DFT results

* 3C-SiC, Ni substituting for Si, charge +2, no free-carrier scattering: r2SCAN + T-matrix and Boltzmann transport (remark: this method missed its lab check on dopants that give free carriers; the defect's scattering is probably a little low; may not be converged in the phonon mesh) phononic thermal conductivity at room temperature with 1 × 10¹⁷ defects per cubic centimeter 504 W/mK, lattice thermal conductivity (LTC) with 1 × 10^18 defects/cm^3 at room temperature 492 W/mK, κL at room temperature with 1 × 10¹⁹ defects/cm³ 420 W/mK, phonon thermal conductivity at room temperature and a defect density of 1 × 10²⁰ cm⁻³ 250 W/mK, 300 K lattice thermal conductivity at a defect density of 1E21 cm-3 110 W/mK